DFT results

We ran r2SCAN on interstitial H in amorphous InGaZnO4 of low density (4.75 g/cm³) (168-atom sample no. 6, Fermi level at the conduction band minimum, against ½H2) (remark: a learned potential made the glass; not checked against measurements) and found that its lowest defect formation energy over all sites, charge state +1 is -1.14 eV and its formation energy at the most stable site in charge state -1 (hydride only at charge -1) is 0.21 eV.